{"compound": "amorphous MoO3 with 4.1 OH per nm² (a model of molybdenum's native oxide)", "system": "MoO2Cl2 adsorbed, 1.46 nm² cell, gas at 10 Pa", "method": "transition-state theory on ωB97M-V//r²SCAN+rVV10", "remark": "not checked against measurements; one patch of a glass that a learned potential made", "log10 of the equilibrium fractional coverage by the intact molecule at 250 °C, ignoring reactions": -7.8}
{"compound": "VO(OiPr)3 adsorbed on α-cristobalite SiO2(101) with 4.9 single silanols per nm²", "system": "not dissociated, surface concentration 0.61E14 cm-2", "method": "r²SCAN+rVV10", "E_def(surface) [eV]": 0.30, "adsorbate preparation energy [eV]": 0.11, "adsorbate-surface interaction energy E_int at the adsorbed geometry [eV]": -1.76, "adsorption energy contribution from nonlocal vdW correlation [eV]": -0.60}